The (132) facet of monoclinic Cu₆Sn₅ (outermost layer Cu₆Sn₅, subsurface Cu₆Sn₅) was studied in r2SCAN, where its work function equals 4.45 eV.